DFT results

We ran r2SCAN+U, scaled to measurement on NaLi3Mg4Sb4O16 (C2, #5) and found that its Mn²⁺ emission energy (r2SCAN+U) is 2.51 eV.
When Pd6Ge2S(11-21) (P-62m, #189) is calculated with RPBE, the energy of hydrogen adsorption with the revised Perdew–Burke–Ernzerhof (RPBE) functional is -0.30 eV.